Computed values

MgPtAu₂ intermetallic (P4/mmm); r²SCAN; Mg-site Vzz 0.71 ×10²¹ V/m²; quadrupole asymmetry parameter for magnesium 0.00; magnitude of the Mg quadrupole coupling constant 3.40 MHz; max. NQR freq. (Mg) 1.02 MHz